Computed values

| formula | space group | system | method | remark | result |
|---|---|---|---|---|---|
| Pd4Pt4In | I4/mmm | - | LDA (VWN) | doubtful: it includes the strain energy of another functional's geometry | enthalpy of mixing ΔH_mix from the I4/mmm end members Pt8In and Pd8In -33.82 meV per atom |
| RbKAuSb | Amm2 | Sn substituting for Sb (10-fold site), 1 in 8 | r²SCAN+D3(BJ) | - | net spin magnetic moment per cell 1 μ_B; largest atomic spin magnetic moment 0.180 μ_B |
| TiFe4Au | F-43m | - | PBEsol+DMFT | - | largest persistent d-electron local moment in the paramagnet 1.530 μ_B; instantaneous d-shell moment (maximum over sites) 2.250 μ_B |
| MgV5Ru6 | Immm | (001) face, 12.6 Å thick layer | HSE | - | work function 5.0 eV |
| TaCoNiAl | F-43m | (110) face, 4.2 Å thick layer | HSE | - | calculated E_g 0.0 eV |
| Mo2RuNi | I4/mmm | - | GGA-PBEsol | - | elastic modulus C13 209.9 GPa; elastic modulus C33 448.8 GPa; elastic modulus C44 174.4 GPa; Poisson's ratio (Voigt–Reuss–Hill average) 0.298; longitudinal wave velocity of the polycrystalline aggregate 6.554 km s⁻¹; polycrystalline transverse sound velocity 3.513 km s⁻¹ |
| ordered AgIn0.5Ga0.5Te2 | I-42m | Pb_In center, sublattice concentration 1/4 | r²SCAN | - | calculated highest occupied to lowest unoccupied eigenvalue gap 0.000 eV |
| Ru2PtAg | R3m | (11-20) face, 6.8 Å thick layer | r²SCAN+SOC | doubtful: it includes the strain energy of another functional's geometry | surface energy per unit area 2.2 J/m² |
| HfAu2Al | P6_3/mmc | - | GGA-PBEsol | - | heat of formation -0.5 eV/atom |
| CaHgBr2 | R-3m | - | r²SCAN | - | Debye characteristic temperature from elastic data 105.2 K |
| PtCu3 | Pm-3m | Li_Cu center, sublattice concentration 1/24 | r²SCAN | - | lattice constant a 3.682 Å; mean dopant-site bond length (CN = 12) 2.609 Å; volume change per atom -0.074 % |
| ordered GeS0.5Se0.25Te0.25 | P2_1/m | (010) face, 9.8 Å thick layer | HSE | - | ionization potential 4.8 eV |
| ordered Sc0.8Ga0.2N | I4/mmm | In_Sc center (site 2 of 2), sublattice concentration 1/20 | vdW-DF-cx | - | calculated maximum gap around the Fermi energy 0.341 eV; calculated highest occupied to lowest unoccupied eigenvalue gap 0.341 eV |
| Y3CuAl3Si2 | P31m | Sn substituting for Al, 1 in 9 | GGA-PBEsol | - | substitution energy E_sub 0.2 eV |
| Ti3Pd2 | P4/mmm | (110) face, 8.0 Å thick layer | GGA-PBEsol | - | work function 4.2 eV |
| Mo2GaC MAX phase | P63/mmc | V substituting for Mo, 1 in 16 | HSE | - | average DOS within approximately ±0.4 eV of the Fermi level 0.440 states/eV per atom |